crystal; system; method; remark; mixing enthalpy ΔH_mix with respect to SnSe2 and HfSe2 in the same 2D structure [meV per atom]
Sn3HfSe8; two-dimensional crystal; GGA-PBE; doubtful: it includes the strain energy of another functional's geometry; 42.85